Task: estimate the r2SCAN+rVV10 result for K2HgSiTe4 (I-42m).
Answer: mh* (ab plane) 0.95 m0 and hole mass parallel to the c-axis 0.87 m0

Task: estimate the r2SCAN+rVV10 result for ditellurium iodide (Pnma).
Answer: effective mass of holes in the a direction 0.37 m0, effective mass of holes in the b direction 0.48 m0 and hole mass parallel to the c-axis 1.3 m0